{"formula": "Na2CaP2S6·8H2O", "sg": "C2/c", "xc": "r2SCAN+SOC", "valence spin splitting [meV]": 0.00, "valence spin splitting coefficient α [eV Å]": 0.00, "conduction spin splitting [meV]": 0.00, "conduction spin splitting coefficient α [eV Å]": 0.00}
{"formula": "ILaTe", "sg": "Pmmn", "xc": "r2SCAN+SOC", "valence spin splitting [meV]": 0.00, "valence spin splitting coefficient α [eV Å]": 0.00, "conduction spin splitting [meV]": 0.00, "conduction spin splitting coefficient α [eV Å]": 0.00}
{"formula": "BaSrMgAsP", "sg": "Cmc21", "xc": "r2SCAN+SOC", "valence spin splitting [meV]": 0.00, "valence spin splitting coefficient α [eV Å]": 0.09, "conduction spin splitting [meV]": 0.00}
{"formula": "InNpO8Y2", "sg": "Cmmm", "xc": "r2SCAN+SOC", "valence spin splitting [meV]": 0.00, "valence spin splitting coefficient α [eV Å]": 0.00, "conduction spin splitting [meV]": 0.00, "conduction spin splitting coefficient α [eV Å]": 0.00}
{"formula": "C6H12N2O5S", "sg": "P-1", "xc": "r2SCAN+SOC", "valence spin splitting [meV]": 0.00, "valence spin splitting coefficient α [eV Å]": 0.00, "conduction spin splitting [meV]": 0.00, "conduction spin splitting coefficient α [eV Å]": 0.00}
{"formula": "S8Sn3Te", "sg": "R-3m", "xc": "r2SCAN+SOC", "valence spin splitting [meV]": 0.00, "valence spin splitting coefficient α [eV Å]": 0.00, "conduction spin splitting [meV]": 0.00, "conduction spin splitting coefficient α [eV Å]": 0.00}
{"formula": "C30H30N2O16Y2", "sg": "P-1", "xc": "r2SCAN+SOC", "valence spin splitting [meV]": 0.00, "valence spin splitting coefficient α [eV Å]": 0.00, "conduction spin splitting [meV]": 0.00, "conduction spin splitting coefficient α [eV Å]": 0.00}
{"formula": "AlNa3O3", "sg": "P21/c", "xc": "r2SCAN+SOC", "valence spin splitting [meV]": 0.00, "valence spin splitting coefficient α [eV Å]": 0.00, "conduction spin splitting [meV]": 0.00, "conduction spin splitting coefficient α [eV Å]": 0.00}
{"formula": "Cs3F6Tl", "sg": "I4/mmm", "xc": "r2SCAN+SOC", "valence spin splitting [meV]": 0.00, "valence spin splitting coefficient α [eV Å]": 0.00, "conduction spin splitting [meV]": 0.00, "conduction spin splitting coefficient α [eV Å]": 0.00}
{"formula": "AuBr2Cl3Cs6", "sg": "C2/m", "xc": "r2SCAN+SOC", "valence spin splitting [meV]": 0.00, "valence spin splitting coefficient α [eV Å]": 0.00, "conduction spin splitting [meV]": 0.00, "conduction spin splitting coefficient α [eV Å]": 0.00}
{"formula": "H5Na3O16Se4", "sg": "P-1", "xc": "r2SCAN+SOC", "valence spin splitting [meV]": 0.00, "valence spin splitting coefficient α [eV Å]": 0.00, "conduction spin splitting [meV]": 0.00, "conduction spin splitting coefficient α [eV Å]": 0.00}
{"formula": "Ge2N2O", "sg": "Cc", "xc": "r2SCAN+SOC", "valence spin splitting [meV]": 0.00, "conduction spin splitting [meV]": 0.00}
{"formula": "AuF6Ta", "sg": "R-3", "xc": "r2SCAN+SOC", "valence spin splitting [meV]": 0.00, "valence spin splitting coefficient α [eV Å]": 0.00, "conduction spin splitting [meV]": 0.00, "conduction spin splitting coefficient α [eV Å]": 0.00}
{"formula": "Cs2HgS2", "sg": "Pbam", "xc": "r2SCAN+SOC", "valence spin splitting [meV]": 0.00, "valence spin splitting coefficient α [eV Å]": 0.00, "conduction spin splitting [meV]": 0.00, "conduction spin splitting coefficient α [eV Å]": 0.00}
{"formula": "NaBiWO4(SeO4)", "sg": "I-4", "xc": "r2SCAN+SOC", "valence spin splitting [meV]": 6, "valence spin splitting coefficient α [eV Å]": 0.11, "conduction spin splitting [meV]": 500}
{"formula": "Cs5AsS4Br2", "sg": "Amm2", "xc": "r2SCAN+SOC", "valence spin splitting [meV]": 3, "conduction spin splitting [meV]": 1}